Computed values

* wurtzite zinc(II) oxide, Mn atom occupying a Zn lattice site, charge 0, spin 5/2, about C3v symmetry, nucleus: Zn with 4 O at 1.97 to 1.98 Å, 3.22 Å from the atom with the most spin, mean of 3 alike: r²SCAN on HSE06 geometries ⁶⁷Zn quadrupolar coupling constant CQ 2.20 MHz, N↑ − N↓ in the atom's Voronoi cell 0.004 electrons
* HfZrO4 (hafnium zirconate) [#7], Zn atom occupying a Hf lattice site, polar orthorhombic phase, Hf and Zr in alternate (001) planes, charge -1, spin 1/2, about C1 symmetry, nucleus: Zn with 6 O at 2.09 to 2.26 Å, part of the defect, 2.09 Å from the atom with the most spin: PBEsol on HSE06 geometries (remark: this charge is never the stable one; the sign means little, as η is near 1) ⁶⁷Zn quadrupolar coupling constant CQ -9.17 MHz
* InGaZnO4 (indium gallium zinc oxide) [#10], W-Zn pair (W_In–Zn_Ga), Ga and Zn ordered in rows, charge 0, spin 1, on the In site with 6 O at a mean 2.19 Å, about Cs symmetry, nucleus: Zn with 4 O at 1.97 to 2.07 Å, part of the defect, 3.62 Å from the atom with the most spin: HSE06 (remark: sensitive to the k-mesh) ⁶⁷Zn quadrupolar coupling constant CQ 8.34 MHz, nuclear quadrupole coupling asymmetry η 0.11, N↑ − N↓ in the atom's Voronoi cell 0.002 electrons, site-projected net spin of s character (PAW sphere) 0.001 electrons, local p-channel spin population (PAW-sphere projection) 0.001 electrons
* beta-gallia [#12], Fe-Zn pair (Fe_Ga–Zn_Ga), charge -1, spin 5/2, on the Ga site with 4 O at a mean 1.84 Å and the Ga site with 6 O at a mean 2.00 Å, about C1 symmetry, nucleus: Zn with 4 O at 1.92 to 1.96 Å, part of the defect, 3.27 Å from the atom with the most spin: DD-PBE0 on HSE06 geometries ⁶⁷Zn quadrupolar coupling constant CQ 8.54 MHz, N↑ − N↓ in the atom's Voronoi cell 0.007 electrons
* sapphire (aluminium oxide), Y-Zn pair (Y_Al–Zn_Al), charge +1, spin 1, about C1 symmetry, nucleus: Zn with 4 O at 1.87 to 2.05 Å, part of the defect, 2.51 Å from the atom with the most spin: HSE06 ⁶⁷Zn quadrupolar coupling constant CQ 35.2 MHz, nuclear quadrupole coupling asymmetry η 0.12, N↑ − N↓ in the atom's Voronoi cell 0.017 electrons, site-projected net spin of s character (PAW sphere) -0.006 electrons, local p-channel spin population (PAW-sphere projection) -0.009 electrons, d-orbital spin population in the atom's PAW sphere 0.031 electrons
* wurtzite GaN [P63mc], Al on Ga's site next to Zn on Ga's site, charge 0, spin 1/2, about C1 symmetry, nucleus: Zn with 4 N at 1.98 to 2.24 Å, part of the defect, 2.24 Å from the atom with the most spin: PBEsol on HSE06 geometries ⁶⁷Zn quadrupolar coupling constant CQ 38.5 MHz, N↑ − N↓ in the atom's Voronoi cell 0.034 electrons
* cubic Y2O3 [Ia-3], Zn on Y's site, charge -2, spin 1/2, on the Y site with 6 O at a mean 2.28 Å, about C1 symmetry, nucleus: Zn with 3 O at 2.00 to 2.07 Å, part of the defect and with the most spin: PBEsol on HSE06 geometries (remark: this charge is never the stable one) ⁶⁷Zn quadrupolar coupling constant CQ 30.5 MHz, N↑ − N↓ in the atom's Voronoi cell 0.306 electrons